Computed values

compound & space group & system & method & remark & result \\
\hline
hafnium orthosilicate (HfSiO$_4$) & #141 & lanthanum-silicon pair ($\mathrm{La_{Hf}}$–$\mathrm{Si_{Hf}}$), charge -2, spin 1/2, about C1 symmetry, nucleus: O with 1 Si at 1.63 Å and 1 Hf at 2.09 Å, 2.2 Å from the atom with the most spin & PBEsol on HSE06 geometries & - & ¹⁷O hyperfine coupling (A$_{xx}$ + A$_{yy}$ + A$_{zz}$)/3 -39.7 MHz; ¹⁷O anisotropic HFCC A$_{aniso}$ (A∥ = A$_{iso}$ + 2A_aniso) -7.94 MHz; site spin magnetisation (Voronoi-cell integration) 0.057 electrons \\
splitting of Zn(C$_2$H$_5$)$_2$* into co-products Zn(C$_2$H$_5$)* and C$_2$H$_5$* on the (111) face of platinum & - & - & r2SCAN+rVV10//rev-vdW-DF2 & this method puts whole depositions too far uphill & surface reaction energy ΔE, each adsorbate in its own cell -1.42 eV \\
the aqueous equilibrium [Cr(C6H4O2)(H2O)4]⁺ ⇌ [Cr(C6H4O2)(OH)(H2O)3] + H⁺ & - & ligand, in any protonation state: catecholate & LC-ωPBE-D3(BJ)/SMD//B3LYP-D4 with no outer waters and a literature proton hydration energy & the same calculation in ωB97M-V/SMD missed its lab check; the method's mean absolute error on like measurements is 4.1 log units & acid dissociation constant (pKa) at 25 °C 6.2 \\
atom of silver in place of silicon at the coincidence boundary between Si-terminated (111) CoSi$_2$ and Ta-terminated (0001) TaN of the WC structure type & - & lowest-energy site, one solute atom per 0.86 nm², 7:12 surface unit cell match, twist angle 10.9°, TaN strain -2.2% and -2.2% & r²SCAN & an idealized interface, with no sites tried inside the TaN & minimum Ag-Co distance from the solute 2.51 Å; minimum Ag-Si distance from the solute 2.61 Å; atoms-in-molecules (AIM) charge of the Ag solute atom -0.17 e; V$_{Voronoi}$ of the Ag solute 15.2 Å^3 \\
m-hafnia & - & strontium-vacancy pair ($\mathrm{Sr_{Hf}}$–$\mathrm{V_{O}}$), defect charge -1, S = 1/2, O position (3 × Hf, d$_{avg}$ = 2.08 Å), ~C1 point symmetry & PBEsol on HSE06 geometries & - & net spin magnetization summed over all Hf sites 0.52 electrons; net spin magnetization summed over all O sites 0.32 electrons; net spin magnetization summed over all Sr sites 0.15 electrons \\
WS$_2$ monolayer & - & one impact of a neutral 15 eV Ar atom, 0° off normal, aimed 0.1 Å from the center of the most open top-layer hollow, initial line of flight 1.73 and 1.87 Å from two top S atoms, T$_{sub}$ = 0 K, depth w.r.t. the uppermost host atom (+ below, − above) & r2SCAN molecular dynamics & one trajectory, not a mean & net potential-energy increase ΔE$_p$ after 1.3 fs -0.02 eV; net potential-energy increase ΔE$_p$ after 8.9 fs 0.14 eV; net potential-energy increase ΔE$_p$ after 16.7 fs 1.15 eV; net potential-energy increase ΔE$_p$ after 25 fs 4.47 eV; net potential-energy increase ΔE$_p$ after 33.3 fs 8.64 eV; net potential-energy increase ΔE$_p$ after 39.1 fs 10.53 eV \\
WSe$_2$ monolayer & - & one impact of a neutral 25 eV Kr atom, incident along the normal, aimed at a point 0.1 Å from the highest W atom, on a line that passes 1.84 Å from Se at the top and 1.87 Å from Se at the top, slab at 0 K, at the moment of the greatest force on the projectile & PBEsol on r2SCAN geometries & not checked against measurements; one trajectory, not a mean & potential energy relative to the slab at rest and the projectile at infinity 13.41 eV \\
Ir(acac)3* -> Ir(acac)2* + acac* on Ir(211), CH$_3$ precoverage 5.5 per nm² & - & 1.82 nm² cell, acac: acetylacetonate & r2SCAN+rVV10//rev-vdW-DF2 & the same calculation in rev-vdW-DF2 missed its lab check on clean surfaces' barriers & E$_{TS}$ − E$_{IS}$, with the adsorbed reactant as initial state 2.49 eV; transition-state energy referenced to the vapor-phase reactant 0.82 eV \\
interstitial H near the interface of Al2O3 on Ge(001) & - & 0.5 Å into the amorphous Al2O3 from interface 2, the lower (001) face of Ge against Al2O3, bonded to 1 O at charge +1, bonded to 1 O at charge -1 & HISS & one site in one model; the H stays a proton, with its electrons on the stack's own atoms; not converged with the cell's size; the same calculation in HSE06 missed its lab check & E$_t$ − E$_v$ (+1/-1), Ge 0.89 eV \\
β-Ga2O3 & C2/m & Al on Ga's site next to Be on Ga's site, charge 0, spin 1/2, on the Ga site with 4 O at a mean 1.84 Å and the Ga site with 6 O at a mean 2.00 Å, about C1 symmetry, nucleus: O with 1 Be at 1.60 Å and 2 Ga at 1.83 to 1.94 Å, 2.7 Å from the atom with the most spin, the higher in isotropic coupling's size of 2 such & r2SCAN on HSE06 geometries & in a test radical the isotropic part was over 25% off the all-electron value & ¹⁷O hyperfine coupling (A$_{xx}$ + A$_{yy}$ + A$_{zz}$)/3 -5.43 MHz; ¹⁷O anisotropic HFCC A$_{aniso}$ (A∥ = A$_{iso}$ + 2A_aniso) -6.91 MHz \\
amorphous oxide of Ga and Zn in the atomic ratio 5:1 & - & Zn atom (bonded to 4 O at 1.93 to 2.05 Å), quenched, defect-free, sample ID 4 & HSE06 on r2SCAN geometries & such values missed their lab check; a learned potential made the glass & ⁶⁷Zn quadrupole coupling constant (C_Q) -10.0 MHz \\
antipolar Pbca-Hf$_{0.5}$Zr$_{0.5}$O$_2$ with 3.12% of the host cations replaced by barium and 3.12% by tungsten & - & cell and ions relaxed to zero stress, single Hf$_{15}$Zr$_{15}$BaWO$_{64}$ SQS cell & PBEsol & not checked against measurements & energy difference from the polar Pca2_1 phase, E − E(Pca2_1) -16.8 meV per formula unit \\
GaP & F-43m & Mg on Ga's site at the P core of the 30° Shockley partial, Burgers vector 1/6⟨112⟩, line along ⟨110⟩, glide plane (111), core structure: glide set, with its core atoms paired along the line, one defect per 15.4 Å of line & r²SCAN & this method missed its lab check in Si; includes the potential of a charged line, which depends on the cell & defect–dislocation interaction energy at defect charge q = -1, with attraction counted as positive 0.68 eV \\
niobium mononitride (NbN) & #187 & interstitial carbon ($\mathrm{C_{i}}$) diffusion, resting state: C_N + kicked-out N & PBEsol on rescaled r2SCAN geometries & not checked against measurements & migration energy for three-dimensional diffusion excluding zero-point energy 3.01 eV; 3D diffusion barrier with r2SCAN zero-point correction 2.96 eV \\
initially bare Si(111)-(2×2) adatom–rest-atom surface after adsorption of 2.0 HBr per nm² & - & removal of one surface atom as SiBr(g), 1.53 nm² surface cell & RPBE//r2SCAN+rVV10 & not checked against measurements; a rebuilt layer, which a real surface needn't reach; an upper bound & energy of removal at the most favourable site found, using surface ligands where any are needed 4.22 eV \\
hydroxylated alpha-phase Al$_2$O$_3$ (0001) with 15.3 × 10¹⁴ bridging OH groups per cm² & - & C atom (in a molecule with no bond to the surface; bonded to 2 H, N and C; one of 4 alike) of intact adsorbed Hf(NEtMe)4, 0.73 nm⁻² coverage & r2SCAN+rVV10 & - & carbon–hydrogen bond length 1.10 Å; carbon–nitrogen bond length 1.47 Å; C-C bond distance 1.53 Å; z coordinate relative to the highest non-hydrogen atom of the slab without adsorbate 3.1 Å \\
wurtzite GaN & P63mc & B on Ga's site next to interstitial N, charge +1, Cs symmetry, atom: the defect's B, with 4 N as neighbours & r²SCAN & - & largest principal self-force constant with all other atoms frozen 20.1 eV/Å²; self-force constant along the middle principal axis with the rest of the lattice frozen 18.6 eV/Å²; on-site IFC (softest axis, other atoms fixed) 16.3 eV/Å² \\
bixbyite (Ia-3) In$_2$O$_3$ with a hydroxylated (111) face carrying bridging OH at an areal density of 3.4 nm⁻² & - & surface O atom (bonded to 3 In, and to Al of the adsorbate; 0.4 Å below the adsorbate-free surface's top heavy atom) beside the adsorbed product of the step O-H* + AlCl3 → O-AlCl2* + HCl, 0.56 nm⁻² coverage & r2SCAN ΔSCF on r2SCAN+rVV10 geometries & its lab check passed, but had no case like this; the product may have lower forms & E$_B$(O 1s) (adsorbate-free surface E$_{vac}$ = 0, calibrated to one experimental line) 534.59 eV; O 1s binding energy shift relative to the substrate peak 0.72 eV; initial-state term of ΔE$_B$(O 1s) relative to the substrate line 0.20 eV; screening component of the substrate-referenced oxygen 1s binding-energy shift 0.52 eV \\
the reaction Si3H8* → SiH3SiHSiH3* + H* on Si-terminated NbSi2(10-12) precovered with 6.5 Br per nm² & - & 1.53 nm² cell & rev-vdW-DF2 & not checked against measurements; the surface itself rearranges; an adsorbed state may be short-lived; the layer rearranges into a higher form than its reference, and a lower one may exist & surface reaction energy ΔE, each adsorbate in its own cell 0.14 eV \\
the aqueous equilibrium [V(H2O)6]³⁺ + C5H7O2⁻ ⇌ [V(C5H7O2)(H2O)4]²⁺ + 2 H2O & - & ligand, in any protonation state: acetylacetonate & r2SCAN-D4/SMD//B3LYP-D4 with no outer waters & the same calculation in ωB97M-V/SMD missed its lab check; the method's mean absolute error on like measurements is 10.1 log units & base-10 logarithm of the binding constant K at 25 °C 28.1 \\
reaction Cu(hfac)(vtms)* → Cu(CF3C(O)CC(CF3)O)(vtms)* + H* on Al/Cu-terminated θ-CuAl2(101) & - & hfac: hexafluoroacetylacetonate, vtms: vinyltrimethylsilane, SiC5H12 & RPBE//rev-vdW-DF2 & this method puts whole depositions too far uphill; a bond is so stretched that an adsorbate may be little more than its pieces & surface reaction energy ΔE, each adsorbate in its own cell 0.47 eV \\
the reaction MoOCl4* → MoCl4* + O* on Si-terminated tetragonal MoSi2(112) precovered with 6.5 CH3 per nm² & - & 1.24 nm² cell & RPBE//rev-vdW-DF2 & the surface itself rearranges; the layer rearranges into a higher form than its reference, and a lower one may exist; an adsorbed state may be short-lived; the layer has a lower arrangement that the search missed; the saddle has no imaginary mode on a rigid slab; may include a further rebuilding of the surface; the reactant is unbound in this method, so this means little & E$_{TS}$ − E$_{IS}$, with the adsorbed reactant as initial state 0.86 eV \\
β-Si3N4(0001) with 6.0 NH2 and 6.0 NH per nm² & - & etch step (*N)2(*NH)Si(OH) + HCl(g) → (*N)2(*NH)SiCl + H2O(g) (HCl replacing OH), 1.50 nm² cell & HSE06-D3(BJ)//r2SCAN+rVV10 & r2SCAN+rVV10 missed its lab check on barriers; a higher saddle may lie on the way; a proton is already shared or passed in the adsorbed state & barrier height ΔE‡ above the adsorbed pre-reaction complex 2.46 eV \\
Ge(100)-(2×1) slab with one OH at the same end of every dimer in a row and one H at the opposite end & - & N atom (in C8H25HfN4; bonded to H, 2 C and Hf) of reacted Hf(NMe2)4 (turned into C8H26HfN4O (with H2O from the slab, on Ge and O)), 0.78 nm⁻² coverage & r2SCAN on r2SCAN+rVV10 geometries & other products may be lower & ground-state QTAIM charge of N -1.18 e; Bader charge on core-ionised N, counting the hole's positive charge -1.21 e; screening electrons gained by the adsorbate with the core hole (Bader count, which overstates charge transfer) 0.13 \\
bare (110)-oriented tungsten surface & - & Ru atom (bonded to 6 C, and to 4 W of the surface) of intact adsorbed RuCp2, 0.88 nm⁻² coverage & r2SCAN ΔSCF on r2SCAN+rVV10 geometries & not checked against measurements; partly dissociated, with a bond stretched by over 18%; less sure for a transition metal in a compound & core-level Ru 3d5/2 binding-energy shift (relative to Ru bonded to 10 C in gaseous RuCp2, after adding the adsorbate-free surface's work function) -1.04 eV; initial-state part of the Ru 3d5/2 shift (relative to Ru bonded to 10 C in gaseous RuCp2, after adding the adsorbate-free surface's work function) 2.03 eV; final-state (screening) part of the Ru 3d5/2 shift (relative to Ru bonded to 10 C in gaseous RuCp2, after adding the adsorbate-free surface's work function) -3.07 eV \\
SiO$_2$/Si$_{0.75}$Ge$_{0.25}$(001) strained to Si & - & O atom (bonded to 2 Si at 1.60 Å with an angle of 164°; 5.5 Å from the defect's centre; 3.6 Å into the amorphous SiO2 from the interface) at interstitial H (charge +1; 4.8 Å into the amorphous SiO2 from the interface) in a stack & HSE06 ΔSCF & atoms' shifts narrowly missed their lab check; one small model of the interface; the alloy is an ordered stand-in & ΔBE (O 1s, same atom, with defect minus without) 0.54 eV \\
bare (110) surface of NiAl & - & ordered monolayer of the phosphonic acid C11H25O4P (R-PO(OH)2 → RPO3H* + ½ H2, R = 11-hydroxyundecyl), coverage 3.46 molecules nm⁻², 2 per surface cell & optB88-vdW on rev-vdW-DF2 geometries & not checked against measurements & monolayer formation energy per molecule from the uncoated substrate and the vapor (negative values favorable) -3.68 eV \\
In-Ga-Zn oxide (amorphous, 10:1:1 metal atomic ratio) & - & O atom (neighbours Ga at 1.82 Å (which has 4 O), In at 2.08 Å (4 O), In at 2.17 Å (5 O); 2.42 Å from the defect) at an O vacancy (charge +2; the missing O was bonded to 3 In and 1 Ga; nearest metals Ga at 2.2 Å, In at 2.3 Å, In at 2.8 Å and Ga at 3.9 Å) & HSE06 ΔSCF on r2SCAN geometries & not checked against measurements; a learned potential made the glass; includes a lasting rearrangement of the glass; without the cell's charged background, about 0.2 eV higher per unit of positive charge & O 1s XPS binding energy shift vs. the mean over O atoms in the defect-free film 0.64 eV \\
CaF2 & Fm-3m & Bi on Ca's site & DD-RSH-CAM & - & nearest-neighbour Bi–F distance, charge state -2 2.26 Å; Bi off-site displacement, q = -2 0.76 Å; nearest-neighbour Bi–F distance, charge state -3 2.39 Å; Bi off-site displacement, q = -3 0.91 Å \\
hydroxylated (001) face of anatase-phase TiO$_2$ bearing 4.7 terminal OH groups per square nanometer & - & C atom (bonded to 2 H and 2 C; one of 4 alike) of intact adsorbed HexSH, 0.78 nm⁻² coverage & r2SCAN+rVV10 & the real surface's full reconstruction is left out & carbon–hydrogen bond length 1.10 Å; C-C bond distance 1.52 Å; z coordinate relative to the highest non-hydrogen atom of the slab without adsorbate 2.2 Å \\
hydrogenated amorphous silicon carbide (SiC:H) with 42% H (modelled as Si40C44H60) & - & reaction Si-C + CH3OH → Si-OCH3 + H-C of one molecule with one Si-C bond, at one 1.88 Å bond picked as typical, with the attacked Si bonded to 3 C and 1 Si, and the leaving C to 2 H and 2 Si at angles of 101°, 113° and 116° to the bond, before the molecule comes & r2SCAN+rVV10 & the glass is a bond-switching model & QTAIM charge of the attacked Si center 2.09 e; Bader charge on the leaving C atom -1.44 e \\
N vacancy with 2 H atoms added near the interface between Si$_2$N$_2$O and Si(001) & - & z = 0.2 Å into Si, with z = 0 at interface 1 & r²SCAN & one site in one model; the defect moves or rebonds away from this site; the passivant doesn't stay bonded at the defect; not checked against measurements & passivation energy gain relative to 2 free H atoms (positive = bound), for charge +1 both with and without the added atoms 5.16 eV; binding energy vs. 2 free H atoms (bound if > 0), Fermi energy at the valence-band maximum of Si 5.16 eV \\